Within RPBE, the RuO₂(110)-supported Ag_3 cluster (bare support) (unreacted with the surface) (remark: the same calculation in r2SCAN+rVV10 missed its lab check; the slab's magnetism may be an artefact) is found to have a heaped or upright minus flat-lying energy difference of -0.30 eV. Within ωB97M-V/C-PCM//B3LYP-D4, the aqueous-phase reaction of two molecules of HF with the low-k SiCOH model cluster Si(CH₃)(OH)₂–OSiH₃ that breaks the Si–O bond (3 further explicit waters, etchant at 1 mol/L, its parts already together, associative path) (remark: this method missed its lab check) is found to have a G(reactant complex) − G(separated reactants) at 25 °C of 28.6 kJ mol⁻¹. Within B2GP-PLYP-D3(BJ)//ωB97X-D3(BJ), the gas-phase dissociative electron attachment e⁻ + VCpF → VF⁻ + Cp (remark: not checked against measurements) is found to have a minimum energy thermochemically required for the reaction at 0 K of 3.76 eV. An O atom (bonded to 1 In and 3 Zn at 1.89 to 2.25 Å) in amorphous In-Ga-Zn oxide (In:Ga:Zn = 2:1:1) (defect-free, quenched sample 8) was studied in LAK on r2SCAN geometries (remark: such values missed their lab check; a learned potential made the glass), where its nuclear quadrupole coupling constant C_Q of ¹⁷O equals 1.33 MHz. Within DD-PBE0 on HSE06 geometries, the Ca-N pair (Ca_Y–N_O) in cubic Y₂O₃ in Ia3̄, #206 (charge -1, spin 1/2, on the Y site with 6 O at a mean 2.28 Å, about C1 symmetry, nucleus: O with 4 Y at 2.26 to 2.31 Å, 3.0 Å from the atom with the most spin) (remark: the sign means little, as η is near 1) is found to have an electric quadrupole interaction constant eQV_zz/h of O-17 of 0.57 MHz. Within ωB97X-D3(BJ), the encounter complex in the gas-phase protolytic reaction of Sc(CH₃O)₂Br with CH₃OH yielding Sc(CH₃O)₃ and HBr (singlet) is found to have a H-Br bond distance (bond that forms during the reaction) of 2.77 Å and a H–Br Mayer BO (bond made in the reaction) of 0.04. Au substituting for Hf in ordered Hf₀.₅Zr₀.₅O₂ in Pc, #7 (net spin 1 μB at charge -2 and 0 μB at charge -3) was studied in HSE06 hybrid DFT (remark: it has rearranged away from the named sites), where its mass-weighted lattice relaxation ΔQ between the -2 and -3 charge states equals 12.26 amu^½ Å and its ΔR_max between charge states -2 and -3 equals 0.81 Å. Within r2SCAN ΔSCF on r2SCAN+rVV10 geometries, a C atom (bonded to 3 H and C; C-C 1.52 Å) of intact adsorbed AlEt3 on fluorinated (1̄11) facet of m-HfO₂ (θ_F = 18.3 nm⁻²) (coverage 0.76 per nm²) (remark: its lab check passed, but had no case like this; the surface is metastable, as it has a lower form; partly dissociated, with a bond stretched by over 18%; a bond of the surface opens) is found to have a C 1s BE (vs. E_vac of the adsorbate-free surface, one-point calibration to experiment) of 290.68 eV. Mn on Ta's site in TaB2 in P6/mmm was studied in optB86b-vdW on r2SCAN geometries (remark: not checked against measurements), where its heat of solution of manganese (references: bulk Mn and bulk Ta) equals 1.01 eV. The reaction N-AlMe(OiPr)* + N2H4 → N-Al(OiPr)(NHNH2)* + CH4 (co-reactant's ligand exchange; following N-H* + AlMe2(OiPr) → N-AlMe(OiPr)* + CH4; the grafted Al is bonded to one N and one NH2 of the surface) on NH₂/H-terminated AlN(101̄0), with one NH₂ per surface Al and one H per surface N (0.93 nm² cell) was studied in transition-state theory on r2SCAN+rVV10 (remark: this method missed its lab check on barriers; a higher saddle may lie on the way; a lower path may exist), where its common logarithm of the barrier-crossing frequency per free site, in s⁻¹, from the gas at 1 Torr and 100 °C equals -11.7, its common logarithm of the barrier-crossing frequency per free site, in s⁻¹, from the gas at 1 Torr and 200 °C equals -8.8, its common logarithm of the barrier-crossing frequency per free site, in s⁻¹, from the gas at 1 Torr and 300 °C equals -6.8, its common logarithm of the barrier-crossing frequency per free site, in s⁻¹, from the gas at 1 Torr and 400 °C equals -5.4, its log10 k_ads→TS (k in s⁻¹) at 100 °C equals -7.8 and its log10 k_ads→TS (k in s⁻¹) at 200 °C equals -3.5. 16-formula-unit rock-salt MgO supercell with 4 Sc_Mg and 2 V_Mg (lowest arrangement found, stress-free, space group C2/m) was studied in r2SCAN+rVV10 (remark: not checked against measurements), where its average bond length dav of Sc equals 2.095 Å, its minimum bond length around Sc equals 1.951 Å, its effective co-ordination number of scandium equals 5.6, its Δr_max(Sc) from the ideal site equals 0.25 Å, its average bond length dav of Mg equals 2.102 Å and its minimum bond length around Mg equals 1.975 Å. Within r2SCAN+rVV10//rev-vdW-DF2, the surface reaction AlH(CH₃)I* → Al(CH₃)I* + H* over η2-CuAl(001) (Al/Cu termination, b < c < a setting) (remark: this method puts whole depositions too far uphill) is found to have a reaction energy for separately adsorbed reactants and products of 0.49 eV.